Computed values

r2SCAN+rVV10 predicts that NiCu2Al2 (space group #160) has an electronic DOS in a window of about ±0.4 eV centered on the Fermi energy of 0.477 states/eV per atom.
HSE12s gives YNi4Sn6 (space group I-42m) a computed band gap E_g of 0.00 eV.
M06-SX gives ordered Ga0.5Al0.5Te0.5S0.5 (space group #156) a computed band gap E_g of 1.71 eV.
HSE06 gives Nb-site Si in NbB2 (space group #164) (1/18 substitution) an electronic DOS in a window of about ±0.4 eV centered on the Fermi energy of 0.275 states/eV per atom.